silicon-I, substitutional gold impurity next to the iron interstitial, charge 0, spin 3/2, about Cs symmetry, nucleus: Si with 3 Si at 2.33 to 2.34 Å, 1 Au at 2.42 Å and 1 Fe at 2.91 Å, 2.91 Å from the atom with the most spin / DD-PBE0 on HSE06 geometries (remark: the isotropic part lacks core polarization) / ²⁹Si Fermi contact term: -20.3 MHz / axial spin-dipolar term b of the ²⁹Si A-tensor (A∥ = a_iso + 2b): -2.04 MHz
4H-SiC (P63mc), Ga on Si's site next to interstitial O, 4H polytype, charge 0, spin 1/2, on the quasi-cubic site of Si, about Cs symmetry, nucleus: Si with 1 O at 1.65 Å and 3 C at 1.84 to 1.85 Å, 2.63 Å from the atom with the most spin / r2SCAN on HSE06 geometries (remark: the isotropic part lacks core polarization) / ²⁹Si Fermi contact term: -60.1 MHz / axial spin-dipolar term b of the ²⁹Si A-tensor (A∥ = a_iso + 2b): -4.01 MHz